{"compound": "Ir(CH2CHCH2)3/H2O2 thermal ALD process for Ir on Ir(111)", "system": "doses: 10 Pa for 2 s then 100 Pa for 10 s, with 5 s purges", "method": "a mean-field microkinetic model on RPBE//rev-vdW-DF2 (worse than guessing on published processes)", "remark": "this model missed its lab check; the precursor already loosens a ligand as it lands; the model has no sink for the precursor's carbon, so any that stays limits growth; etching; that may be false, as this functional puts deposition too far uphill; etching may be this functional's error", "net Ir growth per cycle (100 °C) [atoms/nm²]": -0.36, "net Ir growth per cycle (200 °C) [atoms/nm²]": -8.8, "net Ir growth per cycle (300 °C) [atoms/nm²]": -62, "net Ir growth per cycle (400 °C) [atoms/nm²]": -220}
{"compound": "thermal ALD of IrSi on Si-terminated IrSi(011) (axes b < a < c) from Ir(EtCp)(cod), then SiH3N(CH3)2", "system": "doses: 10 Pa for 2 s then 100 Pa for 10 s, with 5 s purges, cod: 1,5-cyclooctadiene", "method": "a mean-field microkinetic model on r2SCAN+rVV10//rev-vdW-DF2 (worse than guessing on published processes)", "remark": "this model missed its lab check; growth from the precursor alone may be false; the model has no sink for the precursor's carbon, so any that stays limits growth; no growth of IrSi, with solid C favoured; that may be false, as this functional puts deposition too far uphill", "net Ir growth per cycle (300 °C) [atoms/nm²]": 0.00, "net Si growth per cycle (300 °C) [atoms/nm²]": 0.00, "net Ir growth per cycle (400 °C) [atoms/nm²]": 0.00, "net Si growth per cycle (400 °C) [atoms/nm²]": 0.00}